DFT results

Compound	Space group	System	Theory	Result
monoclinic Sc8P3S4	C2/m, no. 12	neutral point defect V(S) (site 3 of 3), calculated in a cell of 30 atoms	DFT (r2SCAN)	density of states within about 0.4 eV of the Fermi level 0.447 states/eV per atom
tetragonal Ti2Al5	I4/mmm, no. 139	neutral point defect Al(Ti), calculated in a cell of 35 atoms	DFT (r2SCAN)	density of states within about 0.4 eV of the Fermi level 0.610 states/eV per atom
PtPd3Se8	C2/m	-	r2SCAN+D3(BJ)	density of states within about 0.4 eV of the Fermi level 0.344 states/eV per atom
Hf2Ti3Nb3C4	P3m1	neutral Hf-on-Nb antisite (site 1 of 3), 48-atom cell	r2SCAN+SOC	density of states within about 0.4 eV of the Fermi level 0.611 states/eV per atom
orthorhombic TiV2Si6	C222, no. 21	point defect Fe(V), site fraction 1/8	MS-B86bl	density of states within about 0.4 eV of the Fermi level 0.382 states/eV per atom
tetragonal La2Au4Ga3Sb	P-4m2, no. 115	neutral point defect Ga(La), calculated in a cell of 30 atoms	HISS	density of states within about 0.4 eV of the Fermi level 0.351 states/eV per atom
Zr2Co2Au	P4/mbm	-	AM05	density of states within about 0.4 eV of the Fermi level 0.947 states/eV per atom
tetragonal HfTe4	P4/mcc, no. 124	-	r2SCAN-L	density of states within about 0.4 eV of the Fermi level 0.216 states/eV per atom
tetragonal Sr3Pt4Al4	I-42m, no. 121	neutral point defect Pt(i), calculated in a cell of 33 atoms	DFT (r2SCAN)	density of states within about 0.4 eV of the Fermi level 0.424 states/eV per atom
orthorhombic Sc4Nb4BiAs3	Amm2, no. 38	-	DFT-PBEsol	density of states within about 0.4 eV of the Fermi level 0.677 states/eV per atom; energy of mixing from ScNbBi and ScNbAs in the I4/mmm structure 38.26 meV/atom
rhombohedral Sc4Pd2NiZn	R-3m, no. 166	point defect Cd(Zn), site fraction 1/4	MS-B86bl	density of states within about 0.4 eV of the Fermi level 0.673 states/eV per atom
monoclinic Pd3Ni7	C2/m, no. 12	neutral point defect V(Pd) (next to 10 Ni and 2 Pd), calculated in a cell of 30 atoms	DFT-PBEsol	density of states within about 0.4 eV of the Fermi level 1.501 states/eV per atom; spin polarisation near the Fermi level -63.49 %; largest spin moment on one atom 0.765 μB